First-principles data

Q: What does DFT-r2SCAN give for MnP-type PtSi (-1% uniaxial deformation along [001])?
A: The average DOS within approximately ±0.2 eV of the Fermi level is 0.221 states/eV per atom, the ΔE vs. the undeformed cell is 0.973 meV per atom and the longitudinal stress in uniaxial tension (+) or compression (−) is -2.215 GPa.

Q: What does HISS give for Be2PN3 (space group Cmc21) (-0.75% uniaxial strain along [001])?
A: The calculated E$_{gap}$ is 7.14 eV.

Q: What does DFT (LDA) give for orthorhombic Sc$_{5}$YN$_{6}$ (space group Pmmm)?
A: The calculated E$_{gap}$ is 0.00 eV.

Task: estimate the DFT-HSE06 result for MgHf2 (space group C2/m).
Answer: atomic volume 22.8 A^3/atom

Task: estimate the PET-OMat-S (machine-learned potential) result for tetragonal Ba$_{2}$La$_{2}$InGa$_{3}$Al$_{4}$ (space group I4mm) (lattice fixed to that of Ba$_{2}$Sr$_{2}$InGa$_{3}$Al$_{4}$).
Answer: lowest ω$_{opt}$(Γ) (< 0 if imaginary) 48.56 cm^-1

Task: estimate the DD-RSH-CAM result for cubic TiPtSi (space group F$\bar{4}$3m) (biaxially strained by +1% in the (110) plane).
Answer: calculated E$_{gap}$ 1.40 eV

Task: estimate the WC result for rhombohedral CaB$_{2}$ZrO$_{6}$ (space group R$\bar{3}$c).
Answer: m$_{e}$* 1.90 m_0

Task: estimate the r2SCAN+SOC result for TiV3Ru4 (space group Im-3m).
Answer: magnetic moment 0.30 Bohr magnetons per atom